First-principles data

Q: What does RPBE give for Mn diffusion along the Σ5 (001) twist grain boundary in fcc Cu (remark: the same calculation in r2SCAN missed its lab check)?
A: The Q along [310] (formation + migration) is 0.80 eV.

Q: What does DFT (r2SCAN) give for Cl diffusion along the Σ9 (221)[11̄0] STGB in fcc Ir (remark: this method missed its lab check)?
A: The Q along [11̄0] (formation + migration) is 2.30 eV, the Q along [114̄] (formation + migration) is 2.76 eV, the activation energy in the easiest direction minus the bulk value is -0.89 eV and the activation energy of the triple product sδD_gb minus that of bulk diffusion (easiest direction) is -2.55 eV.

Task: estimate the DFT (r2SCAN) result for Pt diffusion in bulk Rh (remark: this method missed its lab check).
Answer: activation energy of diffusion, Ea, with any defect formation energy included 3.60 eV

Q: What does DFT (PBEsol) give for antimony diffusion along the (112̄1)[11̄00] symmetric tilt grain boundary in hexagonal close-packed ruthenium (remark: the same calculation in r2SCAN missed its lab check)?
A: The Q along [11̄00] (formation + migration) is 3.36 eV, the Q along [112̄6̄] (formation + migration) is 3.36 eV, the activation energy in the easiest direction minus the bulk value is -1.65 eV and the activation energy of the triple product sδD_gb minus that of bulk diffusion (easiest direction) is -2.24 eV.